DFT results

Compound & Space group & Theory & Net magnetic moment [μB per atom] \\
\hline
hexagonal PbThF$_6$ & P-6m2 & PBE & 0.00 \\
K2MnIrO6 & Fm-3m & PBE & 0.08 \\